Calculated properties

Compound  Symmetry  System  Theory  Remark  Result
Ca3MgMo4O16  C2  -  DFT-r2SCAN  -  avg. distance from Mg to its 6 NNs 2.194 angstrom; avg. distance from Ca to its 6 NNs 2.351 angstrom
Sn6Se11S  Cm, monoclinic  -  HSE06+D3(BJ)  doubtful: it includes the strain energy of another functional's geometry  mixing enthalpy with respect to R-3m SnS2 and R-3m SnSe2 2.830 meV/atom
L12 Fe3Ga(311)  -  film 6.5 angstroms in thickness  DFT-HSE06  doubtful: it includes the strain energy of another functional's geometry  surface formation energy 1.9 J/m^2
Cs2GeF2Cl4  I4/mmm, tetragonal  aluminum dopant on a germanium site (AlGe), substitution level 1/4  DFT (LDA)  -  theoretical largest gap near E_F 2.526 eV; theoretical E_LUMO − E_HOMO 0.000 eV
Ga3PSb2  P3m1, trigonal  -  DFT-PBEsol  -  D(E) averaged from about 0.4 eV below to about 0.4 eV above E_F 0.064 states/eV per atom
NbSe2  P-6m2, hexagonal  tin dopant on a selenium site (SnSe) (site 4 of 4), substitution level 1/24  r²SCAN+D3(BJ)  -  D(E) averaged from about 0.4 eV below to about 0.4 eV above E_F 0.629 states/eV per atom
Pb2Bi2S5  P-3m1, trigonal  2D form, layer count 2  LAK  -  E_vac − E_VBM 6.3 eV
α-Ta2C  P-3m1  Ir substituting for Ta, 1 in 18  PET-OMat-S (machine-learned potential)  -  substitutional energy 1.4 eV
Fe3Ge  Fm-3m  (110) surface, 6.0 Å film  DFT-PBEsol  -  magnetic moment per atom 1.6 Bohr magnetons per atom
W3MoS4Se2Te2  P3m1  neutral Se-on-S antisite (site 3 of 4), 48-atom cell  PBE0  -  theoretical largest gap near E_F 0.270 eV; theoretical E_LUMO − E_HOMO 0.270 eV
Hf2Sn2PtSe10  Cm, monoclinic  2D form, layer count 2  rVV10  -  cleavage energy 0.4 J/m^2
Sr3Nb2O7  I4/mmm, tetragonal  neutral niobium-site vacancy (VNb), 24-atom host supercell, chemical potentials taken from the elemental phases  DFT-HSE06  doubtful: it includes the strain energy of another functional's geometry  energy of formation 5.7 eV
Mg3ZnSi2O8  R-3m  N substituting for O (3-fold site), 1 in 16  DFT-PBEsol  -  net spin magnetic moment per cell 1 μ_B; maximum local spin moment 0.493 μ_B
W2TiVO8  Imm2  (010) surface, 10.1 Å film  DFT-PBEsol  doubtful  average nearest-neighbour interatomic distance 1.900 angstrom; film thickness (nucleus to nucleus) 9.401 angstrom; closest atom–atom distance 1.794 angstrom
Cs3PdH5  P4/mbm, tetragonal  neutral hydrogen-site vacancy (VH) (1-fold site), simulation box of 36 atoms  mBEEF  -  net spin magnetic moment per cell 1 μ_B; maximum local spin moment 0.333 μ_B
AgCuSn  I4/mmm  (100) surface, 8.2 Å film  DFT-r2SCAN  doubtful: it includes the strain energy of another functional's geometry  surface formation energy 0.8 J/m^2